Computed values

Compound, Case, Theory, Remark, Result
transition state for N diffusion into Si-terminated IrSi(011), "axes b < a < c, 1.3 N atoms/nm², between its most stable site on the surface and that up to 2.15 Å deep", rev-vdW-DF2, "a whole plane shifted sideways, so it may depend on the slab's size", perpendicular height of nitrogen measured from the outermost atoms of the clean surface -2.05 Å; shortest d(N–Si) 1.80 Å; shortest d(N–Ir) 2.10 Å; Bader charge on N -1.72 e
Al-terminated θ-CuAl₂(001) slab with one N-for-Al substitution in its top atomic layer, structural relaxation displaces nitrogen from the site, rev-vdW-DF2, -, perpendicular height of nitrogen measured from the outermost atoms of the clean surface -1.43 Å; shift of N from its lattice site 1.69 Å; shortest d(N–Al) 1.88 Å; Bader charge on N -2.37 e; maximum displacement of the host atoms 0.72 Å
transition state for diffusion of N into the stepped Ir(211) surface, "N at 1.4 at./nm², between its strongest binding sites 0 to 2.15 Å and 2.15 to 4.3 Å under the surface", rev-vdW-DF2, -, perpendicular height of nitrogen measured from the outermost atoms of the clean surface -3.06 Å; shortest d(N–Ir) 1.85 Å; Bader charge on N -0.80 e
substitutional N at the Ni site 0.5 Å below the Ni/Si-terminated NiSi(111) surface, "lattice constants ordered b < a < c, nitrogen displaced from the site upon relaxation", rev-vdW-DF2, -, perpendicular height of nitrogen measured from the outermost atoms of the clean surface 0.19 Å; shift of N from its lattice site 1.41 Å; shortest d(N–Si) 1.76 Å; Bader charge on N -2.17 e; maximum displacement of the host atoms 0.84 Å